Calculated properties

Cs2ZnSi (Cmcm, orthorhombic), -3% biaxial strain in (001), no Poisson relaxation / HSEsol+SOC / calculated band-gap energy 0.94 eV
Ta4Au (Fmmm) / PBEsol / D(E) averaged from about 0.2 eV below to about 0.2 eV above EF 0.972 states/eV per atom
Sr2Zn3Al5 (P-4m2, tetragonal), +3% biaxial strain in (110), no Poisson relaxation / r²SCAN-L (remark: doubtful) / D(E) averaged from about 0.2 eV below to about 0.2 eV above EF 0.372 states/eV per atom
HZO (I4_1/a, tetragonal) / PBEsol / lattice parameter a 5.048 Å / c lattice constant 10.31 Å / ρ 8.439 g/cm^3 / average nearest-neighbor distance ⟨dNN⟩ 2.060 Å / shortest interatomic distance involving Zr 2.078 Å
VSnPtSe6 (Cm), spins alternating (001) planes / rVV10 / net magnetization 0.00 μ_B/atom
InTaO4 (Cmc21) / LDA (remark: doubtful: it includes the strain energy of another functional's geometry) / E_f -2.72 eV atom⁻¹
RbTl2TaSe4 (I-42m, tetragonal) / optB88-vdW / electron band mass 1.07 m_e
WTaS4 (P-6m2) / r²SCAN+D3(BJ) / calculated band-gap energy 0.00 eV
TiNb2TaSi4 (Pmm2, orthorhombic) / BEEF-vdW (remark: doubtful: it includes the strain energy of another functional's geometry) / E_f -0.35 eV atom⁻¹
Nb3Co2Rh (Cm, monoclinic), at a pressure of 3 GPa / vdW-DF-C09 / D(E) averaged from about 0.4 eV below to about 0.4 eV above EF 1.068 states/eV per atom
CaLaGaSn (Amm2) / LDA (remark: doubtful: it includes the strain energy of another functional's geometry) / E_f -0.66 eV atom⁻¹
Nb7Pt (R-3m, rhombohedral) / SevenNet-l3i5 (machine-learned potential) / elastic stiffness coefficient c44 27.39 GPa / Voigt-Reuss-Hill Poisson ratio ν_VRH 0.440 / polycrystalline longitudinal sound velocity 4.733 km s⁻¹ / transverse acoustic velocity vT in polycrystalline form 1.555 km s⁻¹ / Debye temperature derived from elastic moduli 200.6 K
TiWNbC3 (P3m1, trigonal) / HSE12s / calculated band-gap energy 0.00 eV
Ir4Zn3Sn (I4/mmm, tetragonal) / HSE06 / E_f -0.32 eV atom⁻¹
C2HCl5 (Pnma, orthorhombic), +2.4% uniaxial strain parallel to [001] / LDA / electron band mass 2.06 m_e
MgZn4Se4Te (R3m, rhombohedral), in the unit cell of CdZn4Se4Te / PBEsol (remark: doubtful: the gap is so narrow that the bands may be inverted) / electron band mass 0.09 m_e